BN (F-43m), Mg on B's site next to interstitial H, charge -1, spin 1/2, about C3v symmetry, nucleus: N with 4 B at 1.54 to 1.61 Å, 1.83 Å from the atom with the most spin, mean of 3 alike by PBEsol on HSE06 geometries (remark: this charge is never the stable one) -> isotropic hyperfine parameter A_iso of ¹⁴N 21.7 MHz, dipolar hyperfine coupling T of ¹⁴N (A∥ = A_iso + 2T) 2.78 MHz, CQ(¹⁴N) 0.23 MHz, Voronoi spin population of the atom 0.050 electrons
O-adsorbed InP(110) (θ = 8.2 O/nm², initially adsorbate-free surface), A = 1.47 nm² per surface cell by rev-vdW-DF2//r²SCAN+rVV10 (remark: a rebuilt layer, which a real surface needn't reach; r2SCAN+rVV10 missed its lab check on level shifts) -> ΔV_vac relative to the unmodified surface, referenced to the bulk-like potential in the slab interior 0.10 eV
the aqueous cleavage of the Si-Ge bond of SiF3-Ge(SiH3)3 (a cluster model of SiGe) by HF2⁻, 3 further explicit waters, etchant at 1 mol/L, associative path by r²SCAN-D4/SMD//B3LYP-D4 (remark: this method missed its lab check; the vibrations don't confirm a saddle; ωB97M-V's barriers for Ge and SiGe are far above those from measured etch rates) -> maximum Gibbs energy rise from the reactants or any minimum to a later transition state at 25 °C 20.3 kJ mol⁻¹, decadic logarithm of the Eyring–Polanyi rate per bond in s⁻¹ at 25 °C with etchant at 1 mol dm⁻³ 9.2
FSG (SiOF) with 7 at.% F (modeled as Si36F8O68), reaction Si-O + HBr → Si-Br + H-O of one molecule with one Si-O bond, for a single 1.62 Å bond selected for its low transition-state energy, attacked Si coordinated by 1 F and 3 O, leaving O by 2 Si, Si–O–Si angle 133° by PBE0-D3(BJ) on r²SCAN+rVV10 geometries (remark: barely checked against measurements; the glass is a bond-switching model; probably about 0.2 eV too low, to judge by coupled cluster on molecules) -> transition state energy ETS (referenced to the free gas and pristine glass) 0.99 eV, transition-state energy above the molecule's lowest state beside the bond 1.36 eV
alpha-quartz SiO2, lithium at an interstitial site adjacent to boron incorporated on the silicon sublattice, defect charge -1, electron spin 1/2, point symmetry ~C1 by PBEsol on HSE06 geometries (remark: this charge is never the stable one) -> summed spin population Σρ(B) 0.00 electrons, summed spin population Σρ(Li) 0.18 electrons, summed spin population Σρ(O) 0.42 electrons, summed spin population Σρ(Si) 0.41 electrons
[Pb(C5H7O2)(OH)] in water, distorted trigonal pyramidal, singlet, ligand bound by 2 carbonyl O; ligand, in any protonation state: acetylacetonate by B3LYP-D4/C-PCM with no outer waters -> bond length from Pb to the ligand's carbonyl O 2.363 angstrom, Pb–OOH distance 2.235 angstrom
(110)-oriented germanium in which every top surface atom carries one H atom, etch step (*Ge)(*GeH)2Ge• + PF5(g) → (*Ge)(*GeH)2GeF + PF4(g) (the dangling bond taking F from PF5), 1.36 nm² slab model by r²SCAN+rVV10 -> Ge-F distance at the transition state (a bond that the reaction forms) 2.04 Å, scissile F–P bond length in the transition structure 1.90 angstrom
a free-standing (101) film of 6 cation layers cut from tetragonal (P42/nmc) ZrO2, indexed on a 3.6 × 3.6 × 5.2 Å cell, with 2 H2O taken up on each face, doped with 1 La for Zr and 1 interstitial H per 45 Å² cell, dopants in the middle layers by one-shot HSE06 on r²SCAN+rVV10 orbitals and geometries (remark: not checked against measurements; sensitive to the arrangement of H; the k-mesh can miss a band edge) -> E_vac − E_VBM at the surface with the higher E_vac 7.88 eV, E_vac − E_VBM at the surface with the lower E_vac 7.29 eV, electron affinity (E_vac − EC), higher-E_vac face 2.26 eV, EEA on the low-vacuum-level side of the slab 1.67 eV, computed band gap (counting any surface states) 5.62 eV
W (Pm-3n), Mo migration by the vacancy mechanism, on W's site, paired with a vacancy of W by PBEsol on r²SCAN geometries (remark: the same calculation in r2SCAN missed its lab check on differences between solutes) -> Q with thermal equilibrium vacancies 6.49 eV, Ea for diffusion at constant cv 2.74 eV
monoclinic HfO2(001) on amorphous SiO2, Hf atom (bonded to 6 O at 2.06 to 2.33 Å and 1 Si at 2.86 Å; 2.0 Å from the defect's centre; 0.9 Å into the monoclinic HfO2 from the interface) at an O vacancy (charge -1; spin moment 1 μB; 0.6 Å into the amorphous SiO2 from the interface) in a stack by PBEsol ΔSCF on HSE06 geometries (remark: atoms' shifts narrowly missed their lab check; one small model of the interface; the mean of any spin-split line; the frozen core made Hf's shifts 21% too large in test molecules) -> EB(Hf 4f) − mean EB(Hf 4f, interior of defect-free monoclinic HfO2) -1.00 eV
alpha-Al2O3 (R-3c), magnesium incorporated on the aluminum sublattice adjacent to hafnium incorporated on the aluminum sublattice, charge -1, spin 1/2, about C3 symmetry, nucleus: Al with 6 O at 1.85 to 1.98 Å, 5.07 Å from the atom with the most spin, mean of 3 alike by HSE (remark: the isotropic part lacks core polarization) -> ²⁷Al Fermi contact coupling A_iso 3.72 MHz, ²⁷Al anisotropic hyperfine constant b (A∥ = a + 2b) 0.29 MHz
reaction Zr(N(CH3)2)3(Cp)* + H* → Zr(N(CH3)2)3* + CpH* on Al-terminated D023-ZrAl3(110) by harmonic transition-state theory on rev-vdW-DF2 (remark: this method missed its lab check on barriers; a lower path, on which other bonds change too, may exist) -> log10(k_rev/s⁻¹) at 300 °C, per site at unit coverages -3.3
amorphous indium gallium zinc oxide with an atomic ratio of In:Ga:Zn = 1:3:2, Ga atom (bonded to 5 O; 3.73 Å from the defect) at an O vacancy with one H 2.5 Å away (charge -1; as H on metal; the missing O was bonded to 2 In, 1 Ga and 1 Zn; the metals nearest to the vacant site are In at 1.8 Å, In at 1.9 Å, Ga at 2.3 Å, Zn at 2.5 Å and Zn at 3.7 Å) by HSE06 on r²SCAN geometries (remark: such values missed their lab check; a learned potential made the glass; metals trap two of the electrons, and in HSE06 such forms are almost never as stable as charge +1) -> NQCC C_Q for Ga-71 19.9 MHz
amorphous indium gallium zinc oxide with an atomic ratio of In:Ga:Zn = 2:1:3, O atom (bonded to 4 Zn; 3.48 Å from the defect) at interstitial H (charge +1; as a hydroxyl; nearest metals Zn at 2.4 Å, Zn at 2.5 Å, Zn at 2.6 Å, Ga at 2.9 Å and Zn at 3.2 Å) by LAK on r²SCAN geometries (remark: such values missed their lab check; a learned potential made the glass; includes a lasting rearrangement of the glass) -> nuclear quadrupole coupling constant C_Q of ¹⁷O 2.46 MHz
amorphous InGaO_x (In/Ga = 1/5), O atom (neighbours Ga at 1.84 Å (which has 4 O), Ga at 1.98 Å (3 O), In at 2.22 Å (6 O); 3.14 Å from the defect) at an O vacancy (charge 0; the missing O was bonded to 1 In and 2 Ga; nearest metals In at 1.8 Å, Ga at 1.8 Å, Ga at 3.0 Å, Ga at 3.1 Å and Ga at 3.5 Å) by r²SCAN with half a core hole (remark: such values missed their lab check; a learned potential made the glass) -> shift in the O K-edge absorption threshold with respect to the same atom without the defect -0.80 eV, centre-of-gravity shift of the O K-edge absorption spectrum with respect to the same atom in the defect-free cell -0.01 eV
a single Pt adatom on Al(111) under 3% of biaxial compression by r²SCAN+rVV10 -> d_min(adatom–Al) at the lowest-energy adsorption site 2.36 angstrom, adatom z coordinate at its ground-state site, with the clean surface's topmost atom at z = 0 1.70 angstrom, QTAIM (Bader) charge at the minimum-energy site -1.97 e, absolute Hirshfeld spin moment of the adatom at its most stable site 0.00 μ_B, energy in the hcp hollow less that in the fcc hollow 0.095 eV
Al(N(CH3)2) adsorbed on Al/Co-terminated CoAl(110) precovered with 14.3 Al per nm², 0.91 nm² cell by rev-vdW-DF2 -> shortest aluminum-aluminum bond from adsorbate to surface 2.64 angstrom, shortest N–Al bond length between adsorbate and surface 2.04 angstrom, r(Al–N) within the adsorbate 2.01 angstrom, r(C–N) within the adsorbate 1.48 angstrom
amorphous InGaZnO4 with 6.9 OH per nm², band of the rock of SiH2 bonded to two O (mixed with the skeletal bend at SiH2 bonded to two O; one mode per cell) at the reacting site after the step O-H* + O-SiH2(NHtBu)* → (O)2SiH2* + tBuNH2 (earlier: SiH2(NHtBu)2 binds at O-H and loses NHtBu as tBuNH2), 1.2 nm² cell by rev-vdW-DF2 (remark: such values missed their lab check in r2SCAN+rVV10; one small patch, and a learned potential made the glass; the product may have lower forms) -> harmonic vibrational frequency 665 cm-1
Ge:S (Fd-3m, [S] = 6.8×10²⁰ cm⁻³, 1.56% of Ge sites), periodically repeated neutral dopants, lattice constants fixed at the undoped r2SCAN values, no SOC, L-point conduction band edge by HSE06 on r²SCAN geometries (remark: not checked against measurements; its carriers are neither clearly free nor bound) -> dopant-induced VB edge shift (host-core reference) -0.119 eV, band-unfolding weight of the VBM state 95 %, S contribution to the valence band maximum 1.6 %
amorphous indium gallium zinc oxide with an atomic ratio of In:Ga:Zn = 3:2:1, O atom (bonded to 2 In and 2 Ga at 1.88 to 2.34 Å), melt-quench model no. 7, without defects by LAK on r²SCAN geometries (remark: such values missed their lab check; a learned potential made the glass) -> nuclear quadrupole coupling constant C_Q of ¹⁷O 2.89 MHz
4H-SiC, magnesium incorporated on the silicon sublattice adjacent to arsenic incorporated on the silicon sublattice, 4H polytype, charge 0, spin 1/2, on the quasi-cubic site of Si and the quasi-cubic site of Si, about C1 symmetry, nucleus: Si with 4 C at 1.87 to 1.89 Å, 1.87 Å from the atom with the most spin by r²SCAN on HSE06 geometries (remark: the isotropic part lacks core polarization) -> ²⁹Si Fermi contact term 25.9 MHz, silicon-29 dipolar hyperfine coupling constant (A∥ − A_iso)/2 0.40 MHz
Ga2O3 (R-3c), corundum phase, relaxed shear deformation on the (0001) plane in the [-1100] direction by r²SCAN (remark: past the first instability in r2SCAN) -> bond distance r_Ga–O (bond with the largest elongation, shear strain 17.5%) 2.395 angstrom, bond distance r_Ga–O (bond with the largest elongation, shear strain 21%) 2.487 angstrom, bond distance r_Ga–O (bond with the largest elongation, shear strain 22.8%) 2.541 angstrom, bond distance r_Ga–O (bond with the largest elongation, shear strain 24.5%) 2.592 angstrom
hydroxylated m-HfO2(-111) with 2.3 terminal OH, 2.3 bridging OH and 2.3 H2O per nm², O atom (bonded to Mo) of intact adsorbed MoO2Cl2, coverage = 0.76/nm2 by r²SCAN ΔSCF on r²SCAN+rVV10 geometries (remark: not checked against measurements; a bond of the surface opens) -> O 1s binding energy minus that of O bonded to Mo in gaseous MoO2Cl2 -2.43 eV, O 1s CLS in the initial-state approximation, relative to O bonded to Mo in isolated MoO2Cl2 molecules -0.82 eV, electronic relaxation part of the oxygen 1s XPS shift, referenced to O attached to Mo in MoO2Cl2 vapour -1.61 eV
the reaction CH2CHCCH* → CHCHCCH* + H* on Al-terminated NiAl(100) by optB88-vdW//rev-vdW-DF2 (remark: the same calculation in rev-vdW-DF2 missed its lab check) -> forward barrier Ea,fwd, referenced to the adsorbed reactant 1.15 eV, transition-state energy relative to the gas-phase reactant -2.69 eV